Task: estimate the rev-vdW-DF2//r2SCAN+rVV10 result for a neutral Si atom on Ga's site in clean GaAs(001)-c(4×4)β, strained by +3.0% in its plane (surface supercell of 1.35 nm²) (remark: r2SCAN+rVV10 missed its lab check).
Answer: energy change on moving the solute from the ninth to the third atomic layer (negative if favourable) -0.53 eV, segregation energy E(atomic layer 5) − E(atomic layer 9) -0.11 eV and segregation energy from the ninth to the seventh atomic layer (negative if favourable) 0.00 eV

Q: What does rev-vdW-DF2//r2SCAN+rVV10 give for a neutral Mg atom on Ga's site in c(4×4)β reconstruction of clean GaAs(001) (surface supercell of 1.28 nm²) (remark: r2SCAN+rVV10 missed its lab check; may include the trapping of the dopant's carrier)?
A: The energy change on moving the solute from the ninth to the third atomic layer (negative if favourable) is -0.19 eV, the segregation energy E(atomic layer 5) − E(atomic layer 9) is 0.01 eV and the segregation energy from the ninth to the seventh atomic layer (negative if favourable) is -0.02 eV.